We ran HSE06 on ScAu4Zn3 (space group P4/mmm, tetragonal) and found that its calculated band-gap energy is 0.00 eV.
When BaSn2S3 (space group I4/mmm, tetragonal) is calculated with LDA, the enthalpy of formation is -1.04 eV/atom.
When LaZn3Al (space group I4mm, tetragonal) is calculated with r2SCAN, the mean atomic volume is 19.7 Å³/atom.
When Ge5S3Te2 (space group C2/m, monoclinic) is calculated with HSE06, the calculated band-gap energy is 0.52 eV.